Meep, on r²SCAN with the gap of HSE06 predicts that Al₄Mg₂Ca₃Si₄P₂ (C2/m) has a wire-grid transmittance at 365 nm of 58 %.

Meep, on r²SCAN predicts that ReW₂Ti₃Si₁₂ (P6₄22) has a wire-grid transmittance at 365 nm of 58 %.